[r²SCAN+SOC] (100)-oriented Zr4IrGa surface [I422], film thickness 6.6 Å: vacuum work function = 3.36 eV
[DFT (PBEsol)] Ca3Mg2AgTl6Al3 [F222]: average volume per atom = 24.8 Å3/atom